First-principles data

When PbTi3O7(100) [P21/m] on CuGaS2(110) [I-42d] is calculated with r2SCAN+rVV10 with HSE06 band edges, the valence band step from CuGaS2 to PbTi3O7 is -0.830 eV and the conduction band step from CuGaS2 to PbTi3O7 is 0.272 eV.
We ran r2SCAN+rVV10 with HSE06 band edges on P63cm YInO3(10-10) on F-43m CdSe(100) and found that its valence band step from CdSe to YInO3 is -1.38 eV and its conduction band step from CdSe to YInO3 is 0.805 eV.
We ran r2SCAN+rVV10 with HSE06 band edges on GeO2(10-11) [P3121] on KBiS2(11-20) [R-3m] and found that its valence band step from KBiS2 to GeO2 is -2.62 eV and its conduction band step from KBiS2 to GeO2 is 1.12 eV.
When P-31m InSiTe3(0001) on P-3m1 HfS2(0001) is calculated with r2SCAN+rVV10 with HSE06 band edges, the valence band step from HfS2 to InSiTe3 is 1.14 eV and the conduction band step from HfS2 to InSiTe3 is 0.170 eV.
We ran r2SCAN+rVV10 with HSE06 band edges on Ar(110) [Fm-3m] on BaMgF4(010) [Cmc21] and found that its valence band step from BaMgF4 to Ar is -0.905 eV and its conduction band step from BaMgF4 to Ar is 0.0417 eV.
When BaTiO3(100) [P4mm] on Rb2HgO2(001) [I4/mmm] is calculated with r2SCAN+rVV10 with HSE06 band edges, the valence band step from Rb2HgO2 to BaTiO3 is 0.944 eV and the conduction band step from Rb2HgO2 to BaTiO3 is 0.836 eV.
We ran r2SCAN+rVV10 with HSE06 band edges on RbDyO2(10-14) [R-3m] on CuGaSe2(101) [I-42d] (remark: 4f levels left out) and found that its valence band step from CuGaSe2 to RbDyO2 is -1.03 eV and its conduction band step from CuGaSe2 to RbDyO2 is 2.65 eV.
When AlN(11-20) [P63mc] on Ba4Sb2O(101) [I4/mmm] is calculated with r2SCAN+rVV10 with HSE06 band edges, the valence band step from Ba4Sb2O to AlN is -2.61 eV and the conduction band step from Ba4Sb2O to AlN is 2.08 eV.
When MgCl2(0001) [P-3m1] on CsHgF3(100) [Pm-3m] is calculated with r2SCAN+rVV10 with HSE06 band edges, the valence band step from CsHgF3 to MgCl2 is -2.58 eV and the conduction band step from CsHgF3 to MgCl2 is 2.09 eV.
When CuAlTe2(001) [I-42d] on NiBr2(0001) [R-3m] is calculated with r2SCAN+rVV10 with HSE06 band edges, the valence band step from NiBr2 to CuAlTe2 is 1.22 eV and the conduction band step from NiBr2 to CuAlTe2 is 0.0498 eV.
We ran r2SCAN+rVV10 with HSE06 band edges on HfZrO4(10-2) [P21] [ferroelectric hafnia (210)] on YTaO4(001) [P2/c] and found that its valence band step from YTaO4 to HfZrO4 is 1.16 eV and its conduction band step from YTaO4 to HfZrO4 is 1.25 eV.
We ran r2SCAN+rVV10 with HSE06 band edges on Pnma PbBi2S4(001) on F-43m CdTe(110) and found that its valence band step from CdTe to PbBi2S4 is -0.799 eV and its conduction band step from CdTe to PbBi2S4 is -0.808 eV.
We ran r2SCAN+rVV10 with HSE06 band edges on Ca2Si(011) [Pnma] on Xe(110) [Fm-3m] and found that its valence band step from Xe to Ca2Si is 5.88 eV and its conduction band step from Xe to Ca2Si is -0.418 eV.
We ran r2SCAN+rVV10 with HSE06 band edges on R-3m NaInSe2(10-14) on Fd-3m Ge(100) and found that its valence band step from Ge to NaInSe2 is -1.90 eV and its conduction band step from Ge to NaInSe2 is -0.791 eV.
When SrO(100) [Fm-3m] on CuGaS2(110) [I-42d] is calculated with r2SCAN+rVV10 with HSE06 band edges, the valence band step from CuGaS2 to SrO is -1.88 eV and the conduction band step from CuGaS2 to SrO is 0.714 eV.
We ran r2SCAN+rVV10 with HSE06 band edges on Pnnm OsP2(101) on I-42d ZnGeAs2(100) and found that its valence band step from ZnGeAs2 to OsP2 is -0.0288 eV and its conduction band step from ZnGeAs2 to OsP2 is 0.327 eV.